According to r²SCAN, Ag1 Ge2 Na5 S7 [C2/c, monoclinic] has a high-frequency edge of the phonon DOS of 434 cm-1, a highest Γ-point LO phonon wavenumber of 434 cm-1, an average phonon wavenumber of 182 cm-1, a Debye temperature from the mean lattice vibrational frequency of 349 K, a largest frequency gap in the phonon band structure of 69 cm-1 and a zero-point energy correction of 33.8 meV/atom.